DFT results

r²SCAN run on Zn4BeS5 in I-4m2 finished: electric field gradient V_zz at Be = 0.19 ×10²¹ V/m², EFG asymmetry parameter η at the Be site = 0.00, magnitude of the Be quadrupole coupling constant = 0.243 MHz, highest-frequency Be NQR line = 0.122 MHz